Calculated properties

PBEsol run on periclase (MgO), interstitial In diffusion, path: the lowest for long-range travel, charge +1 (remark: a rival form or path lies close; not checked against measurements) finished: activation volume for migration (positive when the barrier increases with pressure) = 3.1 Å³, minimum ∂E_m/∂ε_biax over orientations, (001) plane, tensile strain positive = -278 meV/%, highest slope of migration energy vs. tensile biaxial strain in the (001) plane among hop orientations = 76 meV/%, lower limit over orientations of the slope of hopping barrier versus tensile strain, uniaxial loading along [110] = -170 meV/%, maximum strain derivative of the migration barrier over orientations, uniaxial stress along [110] (tensile strain positive) = 36 meV/%